When the elementary step Al(C2H5)3* → Al(C2H5)2* + C2H5* on RhAl(110) (Al/Rh termination) precovered with 9.9 F per nm² (1.01 nm² cell) is calculated with harmonic transition-state theory on RPBE//rev-vdW-DF2 (remark: the surface itself rearranges; the layer rearranges into a lower form than its reference; it may split as it lands; the layer has a lower arrangement that the search missed; counts from the reactant's rearranged layer; the top may be too high, as its layer is in a higher form than the reactant's; the search may have missed a lower arrangement of the layer; may include a further rebuilding of the surface; may be too fast, as any rise to the separated fragments isn't counted), the log10 of the forward rate constant in s⁻¹ at 200 °C is 11.1, the log10 of the forward rate constant in s⁻¹ at 300 °C is 11.4 and the log10 of the forward rate constant in s⁻¹ at 400 °C is 11.5.

When NH3* → NH2* + H* on Mo(110) precovered with 6.2 I/nm² (1.12 nm² cell) is calculated with harmonic transition-state theory on rev-vdW-DF2 (remark: this method missed its lab check on clean surfaces' barriers; any barrier to entering the layer is left out), the base-10 logarithm of the reaction probability per incident gas molecule at 300 °C, if not blocked by the layer is -3.6.

We ran ωB97X-D3(BJ) on the gas-phase insertion CoCl2 + SiF2 → Co(SiClF2)Cl and found that its transition-state entropy at 298 K and 1 bar (relative to the separated reactants, quartet path, step 2 of 2) is -153.3 J/(mol K) and its zero-point contribution to the transition-state enthalpy (relative to the separated reactants, quartet path, step 2 of 2) is 5.6 kJ/mol.

When the reaction O-BCl2* + H2O → O-BCl(OH)* + HCl (co-reactant's ligand exchange; following O-H* + BCl3 → O-BCl2* + HCl; the grafted B is bonded to one O of the surface) on hydroxylated α-Al2O3(0001) surface bearing 15.3 bridging OH per nm² (1.37 nm² cell) is calculated with transition-state theory on HSE06-D3(BJ)//r2SCAN+rVV10 (remark: r2SCAN+rVV10 missed its lab check on barriers; a lower path may exist), the common logarithm of the reaction rate in s⁻¹ per open site under 1 Torr of reactant gas at 100 °C is 3.2, the common logarithm of the reaction rate in s⁻¹ per open site under 1 Torr of reactant gas at 200 °C is 2.7, the common logarithm of the reaction rate in s⁻¹ per open site under 1 Torr of reactant gas at 300 °C is 2.4, the common logarithm of the reaction rate in s⁻¹ per open site under 1 Torr of reactant gas at 400 °C is 2.2, the log10 surface reaction rate constant (s⁻¹, from the adsorbed state, 100 °C) is 5.6 and the log10 surface reaction rate constant (s⁻¹, from the adsorbed state, 200 °C) is 6.8.

When an Al vacancy near the interface of Si3N4 on the polar faces of Al0.25Ga0.75N (5.8 Å into the Al0.25Ga0.75N from interface 1, the metal face, (0001), of Al0.25Ga0.75N against Si3N4, at a site bonded to 4 N) is calculated with hybrid DFT (HSE06) (remark: one site in one model), the net magnetic moment (spin only) in charge state -2 is 1 μB, the smallest N-N interatomic distance across the vacant site (charge state -2) is 3.55 Å and the maximum Hirshfeld spin moment on a single atom (N), charge state -2 is 0.73 μB.

We ran HSE06-D3(BJ) on r2SCAN+rVV10 geometries on one CO molecule on freestanding 1H-MoS2 monolayer with a Mo-centred vacancy complex that removes all six bonded S (remark: r2SCAN+rVV10 missed its lab check on the few such cases measured; the molecule can also react with the sheet) and found that its energy of the physisorbed state relative to the separated adsorbate and surface is -0.227 eV.

We ran hybrid DFT (HSE06) on Nb on Hf's site next to interstitial N in monoclinic HfO2 (P21/c) (charge -1, spin 1/2, about C1 symmetry, nucleus: N with 1 O at 1.43 Å, 1 Nb at 2.10 Å and 2 Hf at 2.12 to 2.18 Å, part of the defect, 2.1 Å from the atom with the most spin) (remark: this charge is never the stable one) and found that its principal component of A(¹⁴N) with the smallest absolute value is -0.66 MHz, its ¹⁴N principal hyperfine coupling constant (middle by magnitude) is -3.30 MHz, its ¹⁴N hyperfine A-tensor eigenvalue with the largest absolute value is -5.68 MHz and its core-polarization contribution to the ¹⁴N isotropic hyperfine coupling constant is 0.04 MHz.

When a Pd atom occupying a Zn lattice site (PdZn) in zinc-blende ZnS is calculated with hybrid DFT (HSE06), the minimum Pd–S interatomic distance in charge state +1 is 2.36 Å, the magnitude of the Pd displacement from its lattice site for defect charge +1 is 0.05 Å, the minimum Pd–S interatomic distance in charge state 0 is 2.37 Å, the magnitude of the Pd displacement from its lattice site for defect charge 0 is 0.21 Å, the minimum Pd–S interatomic distance in charge state -1 is 2.37 Å and the magnitude of the Pd displacement from its lattice site for defect charge -1 is 0.05 Å.

We ran HSE06-D3(BJ)//r2SCAN+rVV10 with a ωB97M-V cluster correction on the etch step (*C)3CH + Br(g) → (*C)3C• + HBr(g) (Br• taking H) on diamond(111), with one H on each top C atom (0.88 nm² cell) (remark: not checked against measurements; without the halogen atom's spin-orbit coupling) and found that its reaction energy from the separated reactants to the separated products is 0.70 eV.

We ran HSE06 on r2SCAN geometries on an O atom (bonded to 1 In and 3 Zn; 3.58 Å from the defect) at interstitial H (charge +1; as a hydroxyl; nearest metals Zn at 2.2 Å, Zn at 2.3 Å, Zn at 2.4 Å, Zn at 2.5 Å and Zn at 2.6 Å) in amorphous In-Zn oxide (In:Zn = 1:5) (remark: such values missed their lab check; a learned potential made the glass) and found that its ¹⁷O quadrupolar coupling constant C_Q is -3.06 MHz.

We ran ωB97M-V/SMD//B3LYP-D4 on the aqueous reaction S(O)2(OH)(OOH) + H16Si10 (SMILES [SiH2]1[SiH]2[SiH2][SiH]3[SiH2][SiH]1[SiH2][SiH]([SiH2]2)[SiH2]3) → H16OSi10 (SMILES O1[SiH2][SiH]2[SiH2][SiH]3[SiH2][SiH]1[SiH2][SiH]([SiH2]2)[SiH2]3) + H2SO4 (undissociated molecules at 1 mol/L in pure water, no explicit solvent) (remark: checked against only a few measurements) and found that its Gibbs free energy change for the reaction at 25 °C is -485.6 kJ mol⁻¹ and its reaction energy (electronic, no ZPE or thermal corrections) is -489.1 kJ mol⁻¹.

When an O atom (of a hydroxyl; neighbours Zn at 1.98 Å (which has 4 O), Zn at 2.07 Å (4 O); H at 0.974 Å; 0.97 Å from the defect) at interstitial H (charge -1; as a hydroxyl; nearest metals Zn at 2.5 Å, Zn at 2.5 Å, Ga at 2.6 Å, Ga at 2.6 Å and Ga at 2.9 Å) in amorphous phase of In-Ga-Zn-O with 1:2:1 cation stoichiometry is calculated with DFT (r2SCAN) (remark: such values missed their lab check; a learned potential made the glass; metals trap two of the electrons, and in HSE06 such forms are almost never as stable as charge +1; includes a lasting rearrangement of the glass), the ¹⁷O quadrupolar coupling constant C_Q is -4.10 MHz and the η (EFG) is 0.58.